First-principles data

Sn2Mn5ScC2 [I4/mmm] was studied in PBE, where its degree of spin polarisation around EF equals -34.83 % and its maximum atom-resolved spin moment equals 2.792 Bohr magnetons. Within SCAN, Ni5Hf [F-43m] (remark: doubtful) is found to have a degree of spin polarisation around EF of -47.05 % and a maximum atom-resolved spin moment of 0.856 Bohr magnetons. FeRuBi2O6 [R3] (+1% biaxial strain in the (0001) plane) was studied in r2SCAN, where its degree of spin polarisation around EF equals 2.02 % and its maximum atom-resolved spin moment equals 3.928 Bohr magnetons. Within PBE, AlCr2Ti2N3 [P63mc] (-4.5% biaxial strain in the (0001) plane, other dimensions held) (remark: doubtful: a reported test of magnetic order or of stability may not show what is said of it) is found to have a degree of spin polarisation around EF of 25.95 % and a maximum atom-resolved spin moment of 2.177 Bohr magnetons.